crystal & case & functional & remark & result \\
\hline
wurtzite aluminum nitride & Au replacing Al, charge 0, spin 1, about C1 symmetry, nucleus: Al with 4 N at 1.86 to 1.89 Å, 3.25 Å from the atom with the most spin & r2SCAN on HSE06 geometries & - & quadrupole coupling eQVzz/h of ²⁷Al -2.68 MHz; net spin on the atom (in its Voronoi cell) 0.001 electrons \\
theta-alumina & O monovacancy complexed with N replacing O, charge 0, spin 1/2, on the O site with 3 Al at a mean 1.83 Å and the O site with 4 Al at a mean 1.93 Å, about Cs symmetry, nucleus: Al with 4 O at 1.87 to 1.95 Å and 1 N at 1.89 Å, 3.43 Å from the atom with the most spin, mean of 2 alike & HSE & this charge is never the stable one & quadrupole coupling eQVzz/h of ²⁷Al -13.0 MHz; field-gradient asymmetry η 0.89; net spin on the atom (in its Voronoi cell) 0.090 electrons; net s spin on the atom (in its PAW sphere) 0.001 electrons; net p spin on the atom (in its PAW sphere) 0.006 electrons; net d spin on the atom (in its PAW sphere) 0.005 electrons \\